Computed values

bare Ru(0001) versus amorphous SiO2 with 4.1 OH per nm², initial uptake of tricarbonyl(trimethylenemethane)ruthenium after the inhibitor acetylacetone (enol) (100 Pa; a full layer wherever it stays), precursor at 10 Pa by transition-state theory on r²SCAN+rVV10 (no better than guessing on published processes) (remark: this method missed its lab check on sticking probabilities; first steps on ideal surfaces, not a film's selectivity; one patch of a glass that a learned potential made; the reference surface relaxed to a lower form; the slab has a lower form; this approach missed its lab check on selectivity; uptake on Ru(0001) is rough) -> orders of magnitude by which uptake on Ru(0001) is faster than on SiO2 at 150 °C -0.3